According to ωB97X-D3(BJ), gaseous LaCl2(OiPr) (name: dichloro(isopropoxo)lanthanum) has a r(La-Cl) (center to ligand) of 2.627 Å, an interatomic distance d(La-O) of 2.130 Å, a Cl–La–Cl interatomic angle of 121 degrees, a smallest Cl–La–O bond angle of 114 degrees and a max. bond angle Cl-La-O of 116 degrees.